Crystal & Case & Method & Remark & IP (average of both sides) [eV] & E$_{ea}$ averaged over the two sides [eV] & Calculated band-gap energy (counting any surface states) [eV] \\
\hline
a free-standing (101) film of 8 cation layers cut from tetragonal (P42/nmc) ZrO2 & indexed on a 3.6 × 3.6 × 5.2 Å cell, in-plane lattice relaxed, with areas as cut, bare & r²SCAN+rVV10 & not checked against measurements; the k-mesh can miss a band edge & 7.32 & 3.05 & 4.3 \\
m-HfO$_2$ (-111) slab in vacuum (P21/c, 6 cation layers) & zero adsorbate coverage & one-shot HSE06 on r²SCAN+rVV10 orbitals and geometries & not checked against measurements; the k-mesh can miss a band edge & 7.60 & 2.20 & 5.4 \\